DFT results

crystal & space group & case & theory & remark & result \\
\hline
amorphous SiO$_2$ with 4.1 OH/nm² & - & band of the symmetric C-H stretch of CH3 bonded to C (2 modes per cell) at the reacting site before the step O-H* + (O)2Hf(NEtMe)2* → (O)3Hf(NEtMe)* + HNEtMe (earlier: Hf(NEtMe)4 binds at O-H and loses NEtMe as HNEtMe, then the grafted group loses NEtMe as HNEtMe to another O-H), 1.5 nm² per periodic cell & PBEsol & not checked against measurements; one small patch, and a learned potential made the glass & IR intensity per cell with the field normal to the surface 10 km/mol \\
monoclinic HfO2 & P21/c & S on O's site next to Ta on Hf's site, charge +1, on the O site with 3 Hf at 2.04 to 2.14 Å, atom: Ta with 6 O at 1.95 to 2.25 Å and 1 S at 2.32 Å, part of the defect & PBEsol ΔSCF on r2SCAN geometries & such values missed their lab check, which had only other elements; the frozen core may make Ta's shifts 10 to 20% too large & Ta 4f core-level binding energy shift relative to substitutional Ta on the Hf site in charge state +1 -0.40 eV \\